Calculated properties

- formation of 2 H* from surface-bound H<sub>2</sub> on the (321) facet of Mo with an adlayer of 2.4 acetylacetonate ligands per nm², 1.67 nm² cell, acac: acetylacetonate: rev-vdW-DF2 hydrogen–hydrogen distance in the transition structure (bond being broken) 1.08 Å, magnitude of the imaginary vibrational wavenumber at the saddle point, slab kept rigid 775 1/cm, net charge on the adsorbate at the saddle point (Bader partitioning) -0.36 e, ZPVE correction to the forward barrier height -0.09 eV
- elementary step H<sub>2</sub>* + Cl* ⟶ HCl* + H* on Cl-precovered Rh(211) at 5.6 Cl per nm², A = 1.07 nm²: rev-vdW-DF2 hydrogen–hydrogen distance in the transition structure (bond being broken) 1.77 Å, TS H···Cl distance (bond formation) 1.33 Å, magnitude of the imaginary vibrational wavenumber at the saddle point, slab kept rigid 47 1/cm, net charge on the adsorbate at the saddle point (Bader partitioning) -0.05 e, ZPVE correction to the forward barrier height -0.04 eV